* Hf1 O4 S4 Ti1 Zr2 in C2, No. 5: DFT-PBE (remark: doubtful: it includes the strain energy of another functional's geometry) enthalpy of mixing ΔH_mix from the C222 end members HfZr2TiO8 and HfZr2TiS8 195.2 meV atom⁻¹